Cd2Hg3Zn3Se8 [No. 156]
functional: B1WC
calculated Eg (direct): 0.652 eV

ordered Sn0.8Ge0.2Te [No. 79]
functional: HSE06
calculated Eg (direct): 0.740 eV

Ba2HfS2Te2 [No. 139]
functional: HSE06
calculated Eg (direct): 0.849 eV

CaZn5O6 [No. 157]
functional: PBEsol
calculated Eg (direct): 1.200 eV

kesterite Cu2ZnSiTe4
functional: r²SCAN
calculated Eg (direct): 0.878 eV
lab value: Cu2ZnSiTe4 (stannite, I-42m): band gap 1.47 eV (300 K, direct)

TiZr3O8 [I-42m]
functional: HSE06
calculated Eg (direct): 5.203 eV

Ag2ZnSiSTe3 [No. 8], cell parameters taken from Ag2CdSiSTe3
functional: B3LYP
calculated Eg (direct): 1.069 eV

AcScTeO6 [No. 149], uniaxial strain ε = +2% along [0001]
functional: LMBJ
calculated Eg (direct): 5.157 eV